Computed values

## monoclinic Al2Y3S6 (C2/m)
LAK results
remark: doubtful: it includes the strain energy of another functional's geometry
formation energy referenced to the C2/m phases of Al5S6 and Y5S6: 122.0 meV per atom